Computed values

| crystal | symmetry | functional | net magnetic moment μ [μ_B/atom] |
|---|---|---|---|
| monoclinic FeNbO4 | P2/c | r²SCAN | 0.00 |